Computed values

Ni<sub>2</sub>Al<sub>3</sub> (P-3m1, no. 164), self-supporting film (orientation (11-20), thickness 0.8 nm), 4-atomic-layer-thick film by RPBE on rescaled r²SCAN geometries → density of states at the Fermi level 0.419 states/(eV atom)
rhodium (Fm-3m, no. 225), self-supporting film (orientation (111), thickness 3.95 nm), 18-atomic-layer-thick film by r2SCAN meta-GGA (remark: magnetic here, unlike the bulk, perhaps spuriously; functionals differ widely on its moments) → density of states at the Fermi level 1.27 states/(eV atom)
nickel (Fm-3m, no. 225), self-supporting film (orientation (111), thickness 1.2 nm), 6-atomic-layer-thick film by r²SCAN on rescaled PBEsol geometries → density of states at the Fermi level 1.02 states/(eV atom)